Q: What does PBEsol give for wurtzite GaN doped with 16.7% B on the cation sites ((0001) film, biaxial strain ε = +3%, one Ga40B8N48 quasirandom cell, lowest-lying unconstrained +P to −P path found, 48 f.u.) (remark: not checked against measurements)?
A: The polarisation switching barrier is 97.5 meV per formula unit.

Q: What does scalar-relativistic r2SCAN give for a neutral P atom interacting with a neutral Se atom in vacuum (state: lowest found, ratio: interaction energy / unscreened nuclear repulsion energy) (remark: not checked against measurements)?
A: The Coulomb screening factor for atoms 1.8 Å apart is -0.000697 and the Coulomb screening factor for atoms 2 Å apart is -0.00106.

Q: What does r2SCAN on r2SCAN+rVV10 geometries give for an F atom (bonded to Si of the surface) of reacted F2 (split into F (on N) and F (on Si)) on β-Si3N4(0001) with 6.0 F and 6.0 NH per nm² (θ = 0.67 nm⁻²) (remark: other products may be lower)?
A: The Bader charge on F in the ground state is -0.84 e, the QTAIM charge of F in the presence of the core hole, including the hole's charge is -0.01 e and the ΔN_Bader of the adsorbate (core-hole state minus ground state, overestimates charge transfer) is 0.17.

Q: What does LAK on r2SCAN geometries give for a Zn atom (bonded to 4 O; 3.56 Å from the defect) at an O vacancy (charge +2; the missing O was bonded to 1 In and 3 Zn; nearest metals Zn at 2.0 Å, Zn at 2.0 Å, Zn at 2.3 Å, In at 2.4 Å and In at 3.3 Å) in amorphous 1:1:2 indium-gallium-zinc oxide (remark: such values missed their lab check; a learned potential made the glass; includes a lasting rearrangement of the glass)?
A: The ⁶⁷Zn quadrupole coupling constant (C_Q) is 13.0 MHz.

Task: estimate the DD-PBE0 on HSE06 geometries result for the Vac_{B} defect in h-boron nitride (P6_3/mmc) (at the measured lattice, charge -2, spin 1/2, about Cs symmetry, nucleus: B with 3 N at 1.40 to 1.49 Å, 1.4 Å from the atom with the most spin, mean of 2 alike).
Answer: isotropic hyperfine parameter a for ¹¹B 9.73 MHz, ¹¹B anisotropic hyperfine constant b (A∥ = a + 2b) 5.09 MHz, ¹¹B quadrupolar coupling constant CQ 3.47 MHz and Voronoi spin population of the atom 0.011 electrons

Q: What does LDA give for Mn substituting for Al at the Σ3 (111)[1-10] symmetric tilt grain boundary in CsCl-type RuAl (6.49 solute atoms per nm²) (remark: the solute's site lies off the boundary plane)?
A: The local magnetic moment on the Mn solute is 2.54 Bohr magnetons.

Task: estimate the HSE06 on r2SCAN geometries result for cubic Ge (germanium) (Fd-3m) (compressive loading in the [111] direction, uniaxial stress state) (remark: not checked against measurements; a rough estimate, from a coarse k-mesh).
Answer: compressive σ_ideal (est. at r2SCAN ε_peak) 24.9 GPa

Q: What does optB86b-vdW on r2SCAN geometries give for Cu diffusion by exchange with a vacancy in hexagonal TiB2 (titanium diboride) (P6/mmm) (Ti sublattice, paired with V_Ti, rich limits at the elemental references or the onset of spontaneous vacancy formation, other compounds not considered) (remark: the same calculation in r2SCAN missed its lab check; may not be converged with the cell's size; an upper bound; diffusion in real samples may be far faster)?
A: The Q with thermal equilibrium vacancies (Ti-rich limit) is 10.08 eV and the Q with thermal equilibrium vacancies (B-rich limit) is 6.79 eV.